DFT results

compound; space group; case; functional; result
(10-10) MgYAu2 surface; P6_3/mmc, no. 194; 8.0 Å film; r2SCAN+SOC; work function 3.87 eV
TaSn4Se10; P-3m1, no. 164; chlorine substituting for selenium (ClSe) (site 2 of 5), 1 in 30; HISS; density of states within about 0.4 eV of the Fermi level 0.231 states/eV per atom
MgHg2SSe2; P1, no. 1; -; DFT-HSE06; volume 27.1 Å³ per atom
Sc4Cu2GaAl; R-3m, no. 166; -; DFT-HSE06; density of states within about 0.4 eV of the Fermi level 0.458 states/eV per atom